delafossite ScCuO2 in R-3m, #166, -3.6% axial strain in the [0001] direction / r2SCAN meta-GGA / energy relative to the unstrained structure: 16.97 meV/atom / σ_uniaxial (tensile > 0): -11.47 GPa
Ba2LaNbO6 in I4/m, #87, +0.8% axial strain in the [100] direction / DFT (PBEsol) / energy relative to the unstrained structure: 0.377 meV/atom / σ_uniaxial (tensile > 0): 0.956 GPa
wurtzite BP in P63mc, -3.6% uniaxial strain along [0001] / r2SCAN+D3(BJ) / energy relative to the unstrained structure: 24.46 meV/atom / σ_uniaxial (tensile > 0): -19.48 GPa
Ga3NAs2 in P3m1, #156, +1.2% (10-10) biaxial strain / MACE-MPA-0 (machine-learned potential) / energy relative to the unstrained structure: 1.910 meV/atom / average in-plane stress (σxx + σyy)/2 (tensile > 0): 1.313 GPa
Cu2CdTiS4 in I-42m, #121, -1% axial strain in the [100] direction / PET-OMat-S (machine-learned potential) / energy relative to the unstrained structure: 0.208 meV/atom / σ_uniaxial (tensile > 0): -0.335 GPa
MgZn2O3 in I4/mmm, #139, -1.6% (001) biaxial strain / r2SCAN meta-GGA / energy relative to the unstrained structure: 4.621 meV/atom / average in-plane stress (σxx + σyy)/2 (tensile > 0): -4.973 GPa
lanthanum indium oxide (LaInO3) in P63/mmc, #194, -1.2% (0001) biaxial strain / r2SCAN meta-GGA / energy relative to the unstrained structure: 3.084 meV/atom / average in-plane stress (σxx + σyy)/2 (tensile > 0): -2.470 GPa
LuScAu2O6 in P2/m, #10, +1.5% (100) biaxial strain / mBEEF / energy relative to the unstrained structure: 5.503 meV/atom / average in-plane stress (σxx + σyy)/2 (tensile > 0): 4.322 GPa
chalcopyrite silver aluminum diselenide in I-42d, #122, -1% axial strain in the [100] direction / r2SCAN meta-GGA / energy relative to the unstrained structure: 0.274 meV/atom / σ_uniaxial (tensile > 0): -0.352 GPa
ordered In0.5Al0.5MoO4 in P-3m1, #164, -0.5% (0001) biaxial strain / r2SCAN meta-GGA / energy relative to the unstrained structure: 0.455 meV/atom / average in-plane stress (σxx + σyy)/2 (tensile > 0): -0.898 GPa
rhombohedral cadmium metastannate, -1.5% axial strain in the [11-20] direction / DFT-LDA / energy relative to the unstrained structure: 1.570 meV/atom / σ_uniaxial (tensile > 0): -2.599 GPa
β1-Cu3Al, +1% axial strain in the [001] direction / DFT (PBEsol) (remark: doubtful: the k-mesh, or the interpolation on it, may be too coarse) / energy relative to the unstrained structure: 0.419 meV/atom / σ_uniaxial (tensile > 0): 0.644 GPa
ordered Hg0.4Zn0.6S0.4Te0.6 in R3m, #160, -0.5% (10-10) biaxial strain / DFT (PBEsol) / energy relative to the unstrained structure: 0.295 meV/atom / average in-plane stress (σxx + σyy)/2 (tensile > 0): -0.383 GPa
In2AlN3 in P3m1, #156, -1% axial strain in the [0001] direction / N12 / energy relative to the unstrained structure: 1.233 meV/atom / σ_uniaxial (tensile > 0): -2.776 GPa
GeSi2 in Imma, #74, [010] axis strained by +1%, remaining dimensions unchanged / DFT (PBEsol) / energy relative to the unstrained structure: 1.044 meV/atom / σ_uniaxial (tensile > 0): 1.672 GPa
InSbS4 in P2/m, -1% uniaxial strain along [010] / r2SCAN+D3(BJ) / energy relative to the unstrained structure: 0.850 meV/atom / σ_uniaxial (tensile > 0): -1.198 GPa
KLiO in Cmce, #64, strained +2.25% in shear between [100] and [010] / DFT (PBEsol) (remark: doubtful: the cell may not be fully relaxed) / energy relative to the unstrained structure: 0.031 meV/atom / shear stress τ: 0.096 GPa
lithium tetrathioantimonate (Li3SbS4) in P-43m, #215, -0.5% (001) biaxial strain / DFT (PBEsol) / energy relative to the unstrained structure: 0.123 meV/atom / average in-plane stress (σxx + σyy)/2 (tensile > 0): -0.187 GPa
wurtzite gallium(III) nitride, +1% (10-10) biaxial strain / GFN1-xTB (tight binding) / energy relative to the unstrained structure: 1.584 meV/atom / average in-plane stress (σxx + σyy)/2 (tensile > 0): 1.937 GPa
wurtzite magnesium selenide, +2% (0001) biaxial strain / PET-MAD-S 1.6 (machine-learned potential) / energy relative to the unstrained structure: 5.191 meV/atom / average in-plane stress (σxx + σyy)/2 (tensile > 0): 1.522 GPa
cubic diamond (carbon), -0.5% axial strain in the [110] direction / DFT (PBEsol) / energy relative to the unstrained structure: 0.878 meV/atom / σ_uniaxial (tensile > 0): -5.908 GPa
Cs2AgBiCl6 double perovskite in Fm-3m, -2.4% biaxial strain in the (001) plane / r2SCAN meta-GGA / energy relative to the unstrained structure: 6.524 meV/atom / average in-plane stress (σxx + σyy)/2 (tensile > 0): -1.495 GPa
silicon ditelluride (SiTe2) in I-42d, #122, -0.8% axial strain in the [001] direction / r2SCAN meta-GGA / energy relative to the unstrained structure: 0.080 meV/atom / σ_uniaxial (tensile > 0): -0.095 GPa
NaBrF2 in P63/mmc, #194, -1.5% axial strain in the [0001] direction / r2SCAN meta-GGA / energy relative to the unstrained structure: 0.710 meV/atom / σ_uniaxial (tensile > 0): -0.821 GPa